Computed values

compound  space group  system  method  remark  result
Zr2NiS4 (010)  Cm, no. 8  3.6 Å thick film  r2SCAN meta-GGA  -  surface energy γ 0.72 J/m2
α-Ta2C  P-3m1  Na substituting for Ta, 1 in 18  r2SCAN meta-GGA  -  mean density of states in a window of roughly ±0.4 eV centred on EF 0.330 states/eV per atom
Co2AuCu3Sn6  P312, no. 149  -  AM05  -  computed band gap 0.00 eV
RbCaH2F  P4/mmm, no. 123  -  DD-r2SCANH  -  computed largest eigenvalue gap in the neighborhood of the Fermi level 5.962 eV; computed occupied-unoccupied gap 5.962 eV
Pt2In3  P-3m1, no. 164  Ni atom occupying an In lattice site (11-fold site), 1 in every 18 substituted  GGA-PBEsol  -  mean density of states in a window of roughly ±0.4 eV centred on EF 0.352 states/eV per atom
ZrHgS2  R-3m, no. 166  -  SG4  doubtful: the gap is so narrow that the bands may be inverted  hole effective mass (harmonic mean over directions) 0.800 mₑ
BeHg4Te5  I-4, no. 82  -  DFT-LDA  -  computed band gap 0.00 eV
Sc8CoAu5Cu2  I4/mmm  -  GGA-PBEsol  doubtful  max. atomic spin moment ms 0.466 μ_B
NbMoAl6  C2/m, no. 12  -  r2SCAN meta-GGA  -  unit-cell edge length a 9.227 Å; unit cell dimension b 3.888 Å; unit cell dimension c 7.494 Å; ρ 4.741 g/cm³; ⟨dNN⟩ 2.685 Å; cell angle beta (conventional cell) 114.0 deg
TiRh2Si  I4/mmm, no. 139  neutral vacant Si site, 32 atoms/cell  GGA-PBEsol  -  mean density of states in a window of roughly ±0.4 eV centred on EF 0.407 states/eV per atom
MoPt2Ge3  Pmc2_1, no. 26  neutral vacant Ge site (next to 2 Ge, 1 Mo and 5 Pt), 24 atoms/cell  HSE12  -  mean density of states in a window of roughly ±0.4 eV centred on EF 0.221 states/eV per atom
Ti2InN MAX phase  -  Hf atom occupying a Ti lattice site, 1 in every 16 substituted  PET-OMat-S (machine-learned potential)  -  energy of substitution 0.18 eV
PdGeS3  C2/m, no. 12  -  MVS  -  computed largest eigenvalue gap in the neighborhood of the Fermi level 1.267 eV; computed occupied-unoccupied gap 1.267 eV
TiW  I4/mmm, no. 139  Ta atom occupying a Ti lattice site (14-fold site), 1 in every 16 substituted  WC  -  mean density of states in a window of roughly ±0.4 eV centred on EF 1.315 states/eV per atom
CdHg2Zn2Se5  I-4m2  (100) surface, 4.2 Å film  GGA-PBEsol  -  ionization potential (IP) 5.39 eV
NaTaN2  I-42d  O substituting for N, 1 in 16  GGA-PBEsol  -  energy of substitution -1.47 eV
HfSe3  P2_1/m, no. 11  Nb atom occupying a Se lattice site (site 1 of 3), 1 in every 24 substituted  r2SCAN+D3(BJ)  doubtful  energy of substitution -0.14 eV
Ti3Pd2  P4/mmm, no. 123  -  r2SCAN+rVV10  -  net magnetic moment μ 0.25 μ_B/atom
AlTaO4  P2/c  -  DSH  -  computed band gap 6.17 eV
Hf2TaMoSi2 (010)  Pmc2_1, no. 26  16.5 Å thick film  HISS  -  work function 4.01 eV
Pd3Au8 (001)  C2/m, no. 12  9.9 Å thick film  HSE06 hybrid DFT  -  mean density of states in a window of roughly ±0.2 eV centred on EF 0.237 states/eV per atom
AgSnMnTe3  -  (001) slab, around 9 Å in thickness, indices relative to the ordered structure's axes  GGA-PBEsol  -  mean density of states in a window of roughly ±0.2 eV centred on EF 0.237 states/eV per atom; near-EF spin polarization 87.49 %; max. atomic spin moment ms 3.866 μ_B
Ti2NbIn  Fm-3m  -  GGA-PBEsol  -  mean density of states in a window of roughly ±0.4 eV centred on EF 0.964 states/eV per atom
Mo3C2Si  P6_3/mmc, no. 194  Nb atom occupying a Mo lattice site (6-fold site), 1 in every 24 substituted  r2SCAN meta-GGA  doubtful: the cells may differ in a second way, such as a distortion that only some of them made, so their differences needn't come from the stated change  energy of substitution -1.79 eV
Sn4SeTe3 (110)  P2/c, no. 13  11.1 Å thick film  HLE17  -  computed band gap 0.94 eV
cubic Laves phase TiCr2  -  Sc atom occupying a Ti lattice site, 1 in every 8 substituted  PBEsol+SOC  -  mean density of states in a window of roughly ±0.4 eV centred on EF 0.731 states/eV per atom
BaIn2Ir4Sn4  I-42m, no. 121  As atom occupying a Sn lattice site, 1 in every 12 substituted  PET-OMat-S (machine-learned potential)  -  energy of substitution -0.01 eV
Cu2HgO4  I4_1/amd, no. 141  neutral vacant Hg site, 28-atom host supercell, chemical potentials taken from the elemental phases  HSE06 hybrid DFT  doubtful: it includes the strain energy of another functional's geometry  ΔEf 4.13 eV
Fe2Co2Pd4As3P  Fmm2  -  AM05  doubtful: it includes the strain energy of another functional's geometry  FeCoPd2P2–FeCoPd2As2 mixing energy (P-4m2 endmembers as reference) -13.74 meV per atom
YB6  Pm-3m  Nb substituting for Y, 1 in 8  PBEsol+DMFT  -  long-time d-shell moment in the paramagnet (maximum over sites) 0.256 μ_B; maximum short-time (τ = 0) d-shell moment 1.721 μ_B
ZrNbFe4  F-43m, no. 216  -  GGA-PBEsol  -  ρ 8.573 g/cm³; ⟨dNN⟩ 2.543 Å; unit-cell edge length a 6.809 Å; Fe–neighbour distance averaged over the 6 closest atoms 2.407 Å
MgZr3Pt2PdIn2  Cm, no. 8  neutral vacant Zr site (13-fold site), 27 atoms/cell  r2SCAN meta-GGA  -  mean density of states in a window of roughly ±0.4 eV centred on EF 0.557 states/eV per atom